First-principles data

| formula | space group | case | functional | remark | result |
|---|---|---|---|---|---|
| germanium phosphide | No. 160 | - | rVV10 | - | density of states N(E) averaged over approximately EF ± 0.2 eV 0.072 states/eV per atom |
| BaPd5Au7 | C2 | - | r²SCAN+SOC | - | density of states N(E) averaged over approximately EF ± 0.4 eV 0.470 states/eV per atom |
| Zr3ZnIn2 | No. 123 | neutral H_i, 24-atom cell, μi = μi(pure element) | HSE | doubtful: it includes the strain energy of another functional's geometry | formation enthalpy 0.2 eV |
| YGeS | No. 139 | - | rev-vdW-DF2 | - | density of states N(E) averaged over approximately EF ± 0.2 eV 0.345 states/eV per atom |
| HfFe4Ge6 | No. 121 | - | GGA-PBEsol | - | CBM effective mass 0.95 m_0 |
| alpha-iron(II) molybdate | - | neutral V_O (site 4 of 5), 24-atom simulation cell | GGA-PBEsol | - | density of states N(E) averaged over approximately EF ± 0.4 eV 0.431 states/eV per atom; spin polarisation near the Fermi level -93.54 %; total magnetization of the cell 14 μB; maximum atom-resolved spin moment 3.323 μB |
| Na2TiTeO6(11-20) surface | No. 148 | d_slab = 8.1 Å | MACE-MPA-0 (machine-learned potential) | - | surface energy 0.9 J/m^2 |
| Y2Ir3GaSi4 | No. 115 | - | HSE | - | density of states N(E) averaged over approximately EF ± 0.4 eV 0.377 states/eV per atom |
| ScPdGa | P-6m2 | neutral Pd vacancy, 36-atom cell, from the pure elements | GGA-PBEsol | doubtful | formation enthalpy 2.3 eV |
| La2PTe | R3m | (11-20) surface, 8.5 Å film | BEEF-vdW | doubtful: it includes the strain energy of another functional's geometry | surface energy 0.9 J/m^2 |
| Fe2Ir5Rh5 | No. 2 | - | GGA-PBEsol | not the ground state | density of states N(E) averaged over approximately EF ± 0.4 eV 1.147 states/eV per atom; spin polarisation near the Fermi level 4.23 %; maximum atom-resolved spin moment 2.417 μB |
| Ti2NbMo3(0 1 0) surface | No. 38 | d_slab = 8.7 Å | HISS | - | work function Φ 4.5 eV |
| Zn3SeTe2 | Cc | - | r²SCAN | - | harmonic mean of the directional hole effective masses 0.246 m_0 |
| Sc7NiBr12 | R-3 | neutral Sc vacancy (next to 6 Br), 40-atom cell, from the pure elements | GGA-PBEsol | - | formation enthalpy 1.1 eV |
| Ga7N2P2As3 | No. 1 | neutral N_P (site 1 of 2), 28-atom cell, μi = μi(pure element) | PBEsol+D3(BJ) | doubtful: it includes the strain energy of another functional's geometry | formation enthalpy 0.0 eV |
| CoPd2Ge8 | No. 2 | - | r²SCAN+rVV10 | - | calculated bandgap energy 0.0 eV |
| Nb5Ir7 | No. 25 | Ag_Ir (site 5 of 5), 1 of 14 replaced | GGA-PBEsol | - | substitution energy E_sub 1.6 eV |
| TiNbO4 | No. 51 | - | r²SCAN | - | magnetic moment 0.2 Bohr magnetons per atom |
| YPtAg | Cmcm | (010) surface, 19.0 Å film | GGA-PBEsol | - | work function Φ 2.6 eV |
| SrMg2Ag4 | - | (100) slab, approximately 11 Å thick, indexed in the ordered unit cell, with Zn on the outermost Ag sites | DFT-LDA | - | density of states N(E) averaged over approximately EF ± 0.2 eV 0.352 states/eV per atom |
| WMo10 | No. 12 | - | MACE-MPA-0 (machine-learned potential) | without LO-TO splitting | highest Γ-point phonon frequency 248 cm⁻¹ |
| Fe3B2(1 0 1) surface | No. 127 | d_slab = 6.3 Å | r²SCAN | - | density of states N(E) averaged over approximately EF ± 0.2 eV 0.417 states/eV per atom; spin polarisation near the Fermi level -22.35 %; maximum atom-resolved spin moment 2.858 μB |
| Pd7SnGe2 | I4/mmm | - | HISS | - | calculated bandgap energy 0.0 eV |
| Ni3Sn(10-10) surface | No. 194 | d_slab = 9.1 Å | HSE | - | work function Φ 4.4 eV |
| Cs2Lu2Bi2S | I4/mmm | - | AM05 | - | density of states N(E) averaged over approximately EF ± 0.4 eV 0.284 states/eV per atom |
| CdSb2 | P-3m1 | (0001) surface, 16.4 Å film | r²SCAN | - | surface energy 0.8 J/m^2 |
| PtAl4Si(10-10) surface | No. 166 | d_slab = 7.3 Å | optB88-vdW | - | density of states N(E) averaged over approximately EF ± 0.2 eV 0.371 states/eV per atom |
| Li3CeSb2 | No. 164 | Hg_Li (7-fold site), 1 of 27 replaced | HSE12s | - | total magnetization of the cell 10 μB; maximum atom-resolved spin moment 1.035 μB |
| SrAcO2I | No. 107 | - | HSE | - | second-order elastic constant C44 4.08 GPa; Poisson's ratio νH in the Hill approximation 0.307; vL (polycrystal) 2.946 km s⁻¹; S-wave velocity of the polycrystalline material 1.554 km s⁻¹; Debye temperature from elastic wave velocities 174.6 K |
| Ga3PAsSb | No. 4 | Te_Sb, 1 of 8 replaced | r²SCAN+D3(BJ) | - | calculated largest spacing between adjacent energy levels near the Fermi level 0.683 eV; calculated gap between the highest occupied and lowest unoccupied levels 0.000 eV |
| Pd5AuIn6(0 0 1) surface | No. 10 | d_slab = 20.9 Å | r²SCAN | - | density of states N(E) averaged over approximately EF ± 0.2 eV 0.329 states/eV per atom |
| MgZnSSe | Pm | Cl substituting for Se (site 4 of 4), 1 in 8 | AM05 | - | calculated gap between the highest occupied and lowest unoccupied levels 0.000 eV |